First-principles data

Task: estimate the r2SCAN+rVV10 result for La₄GaNTe (Cmcm).
Answer: average La Bader charge 1.29 e, average Ga Bader charge -1.84 e, average N Bader charge -1.79 e and average Te Bader charge -1.53 e

Task: estimate the r2SCAN result for Y₃RuIn₅ (P6̄2m).
Answer: electron occupation of the 4d subshell per yttrium atom 2.0, E_F-referenced center of mass of the occupied Y 4d partial DOS -1.75 eV, electron occupation of the 4d subshell per ruthenium atom 7.5, E_F-referenced center of mass of the occupied Ru 4d partial DOS -1.42 eV, electron occupation of the 5s subshell per indium atom 1.0 and E_F-referenced center of mass of the occupied In 5s partial DOS -5.92 eV